{"compound": "4H-SiC", "space_group": "P6_3mc", "system": "defect pair of an O atom occupying a C lattice site and a Mg atom occupying a Si lattice site, 4H polytype, charge -1, spin 1/2, on the hexagonal site of C and the quasi-cubic site of Si, about Cs symmetry, nucleus: C with 4 Si at 1.88 to 1.89 Å, 4.45 Å from the atom with the most spin, mean of 2 alike", "method": "PBEsol on HSE06 geometries", "isotropic HFCC for ¹³C [MHz]": 23.9, "¹³C anisotropic hyperfine parameter b (A∥ = a + 2b) [MHz]": 1.63, "N↑ − N↓ in the atom's Voronoi cell [electrons]": 0.018}